DFT results

According to r2SCAN, In$_{7}$Te$_{10}$ (R32, No. 155) has a heat of formation of -0.46 eV atom⁻¹.